DFT results

[r²SCAN+rVV10] 1T-SnS2 monolayer, free-standing, with one top-side S point vacancy and one Sn atom (remark: not checked against measurements): through-layer migration barrier for an atom landing on the upper face, relative to its landing site = 2.41 eV, E_a for penetration of the sheet from below, from the landing site = 2.32 eV
[HSE06+rVV10 on r²SCAN+rVV10 geometries] single Bi atom on freestanding 1H-WSe2 monolayer with one Se vacancy in the top Se layer (remark: not checked against measurements): through-layer migration barrier for an atom landing on the upper face, relative to its landing site = 7.68 eV, E_a for penetration of the sheet from below, from the landing site = 4.64 eV